DFT-r2SCAN predicts that a Zn atom (bonded to 4 O; to 5 O without the defect; 2.62 Å from the defect) at interstitial H (charge +1; as a hydroxyl; nearest metals Zn at 2.5 Å, In at 2.6 Å, Zn at 2.6 Å, Ga at 2.7 Å and Zn at 2.9 Å) in low-density amorphous InGaZnO4 (5.53 g/cm³) (remark: such values missed their lab check; a learned potential made the glass; the structure isn't a minimum in HSE06; includes a lasting rearrangement of the glass) has a zinc-67 quadrupolar coupling C_Q of 18.7 MHz and a quadrupole asymmetry parameter η of 0.41. transition-state theory on HSE06-D3(BJ)//r2SCAN+rVV10 gives the reaction NH2* + aniline → NHPh* + NH3 on aminated m-HfO2(001) slab carrying bridge-bonded NH2 (3.8 nm⁻²) and bridge-bonded OH (3.8 nm⁻²) (1.06 nm² cell, gas at 10 Pa) (remark: r2SCAN+rVV10 missed its lab check on sticking probabilities; the slab has a lower form) an Arrhenius activation energy at 250 °C, relative to the adsorbed state of 0.80 eV, a common logarithm of the forward reaction rate coefficient (per second, from the adsorbed state) at 250 °C of 5.3, a log10(k_rev/s⁻¹) at 250 °C of 12.3 and a log10 of the reactive sticking probability at 250 °C of -3.2. r2SCAN on r2SCAN+rVV10 geometries gives a C atom (in CHCl2HfO2; bonded to H and 2 O) of the adsorbed product of the step O-HfCl3* + HCOOH → O-HfCl2(O2CH)* + HCl (earlier: HfCl4 binds at O-H and loses Cl as HCl) on α-cristobalite SiO2(101) surface with 4.9 single silanol groups per nm² (coverage 0.61 per nm²) (remark: the product may have lower forms) a ground-state partial charge on C from Bader analysis of 1.61 e. RPBE//rev-vdW-DF2 predicts that the reaction CH3C(CH2)CHC(CH2)(CH3)O* → dmpd* + O* on Ru(10-15) (dmpd: 2,4-dimethylpentadienyl) has an Ea from the adsorbed reactant of 0.73 eV. transition-state theory on optB88-vdW//r2SCAN+rVV10 predicts that the reaction O-H* + Ru(EtCp)2 → O-Ru(EtCp)* + EtCpH (Ru(EtCp)2 = bis(ethylcyclopentadienyl)ruthenium) on β-Si3N4(0001) surface terminated with 6.0 OH nm⁻² and 6.0 NH nm⁻² (1.50 nm² cell, gas at 10 Pa) (remark: r2SCAN+rVV10 missed its lab check on sticking probabilities; the slab has a lower form) has an Arrhenius activation energy at 250 °C, relative to the adsorbed state of 1.54 eV, a common logarithm of the forward reaction rate coefficient (per second, from the adsorbed state) at 250 °C of -2.2, a log10(k_rev/s⁻¹) at 250 °C of 11.8 and a log10 of the reactive sticking probability at 250 °C of -15.2.